Simulation summary

* GdPdSb (space group F-43m): PBEsol ρ 9.103 g cm⁻³, mean distance to the closest neighbouring atom 2.837 Å, unit-cell edge length a 6.552 Å, average Gd-site bond length (4 nearest neighbors) 2.837 Å
* MgZnS$_{2}$ (space group R3m, No. 160): r2SCAN formation energy -1.30 eV per atom
* Cu2InGaS4 (space group I-4), +1.8% shear strain between [001] and [110]: GAM computed bandgap energy 0.73 eV
* SrAlSi (space group I4$_{1}$md, No. 109), at the lattice parameters of SrGaSi: r2SCAN computed bandgap energy 0.00 eV [measured: unstrained SrAlSi (phase not stated): band gap = 0 eV (a metal, no gap)]
* ZnCd$_{3}$SeS$_{2}$Te (space group Cm, No. 8): HSE06 formation energy -0.70 eV per atom
* LuNbSi (space group P4/nmm): PET-OMat-S (machine-learned potential) bulk modulus B$_{0}$ 108 GPa
* BaCuSn$_{3}$ (space group I4mm, No. 107): SOGGA11 average volume per atom 28.5 A^3/atom
* B$_{2}$Cl$_{3}$I$_{3}$ (space group P-6, No. 174): LDA (remark: doubtful: it relaxed to a cell whose proportions differ from the given one's by over 8%) elastic constant C$_{13}$ 7.02 GPa, elastic constant C$_{33}$ 11.11 GPa, elastic constant C$_{44}$ 3.19 GPa, VRH Poisson's ratio 0.291
* Bi2Sb2SSeTe4 (space group Cm): LDA (remark: doubtful: it includes the strain energy of another functional's geometry) formation energy -0.19 eV per atom
* Zr$_{2}$Ir$_{3}$Ga$_{2}$ (space group R-3m, No. 166): vdW-DF-C09 mean density of states in a window of roughly ±0.2 eV centred on E$_{F}$ 0.306 states/eV per atom
* zinc-blende SiGe, (111) biaxial strain, ε = +2.4%: WC average volume per atom 22.3 A^3/atom
* GaAl$_{4}$P$_{2}$As$_{3}$ (space group Imm2, No. 44): GFN1-xTB (tight binding) isotropic shear modulus μ (Hill approximation) 32.35 GPa, VRH-averaged elastic modulus E 83.47 GPa, VRH Poisson's ratio 0.290, empirical-model Hv 4.885 GPa, longitudinal sound velocity v$_{l}$ (polycrystalline) 5.562 km/s, isotropic aggregate V$_{S}$ 3.024 km/s
* Ag$_{2}$SnTe$_{3}$ (space group Imm2, No. 44): PET-OMat-S (machine-learned potential) (remark: metallic, and in good metals electrons carry most of the heat; the lattice part leaves out scattering by electrons, so may be too high) softest optical mode frequency at q = 0 (negative if unstable) 26.07 cm⁻¹, lattice thermal conductivity at 300 K, averaged over x, y and z 1.244 W/m-K, mean κ$_{lat}$ of the monoisotopic crystal at T = 300 K 1.248 W/m-K
* RbIBr$_{2}$ (rubidium dibromoiodate) (space group P6$_{3}$/mmc, No. 194): rev-vdW-DF2 average volume per atom 53.5 A^3/atom
* Sc$_{2}$Se (space group P6$_{3}$mc, No. 186), at the lattice parameters of Sc$_{2}$S: MACE-MPA-0 (machine-learned potential) (remark: without LO-TO splitting) highest optical phonon frequency at Γ 271 cm⁻¹
* Y2CuAgSn (space group Amm2), at 6 GPa: PET-OMAD-S (machine-learned potential) softest optical mode frequency at q = 0 (negative if unstable) 91.44 cm⁻¹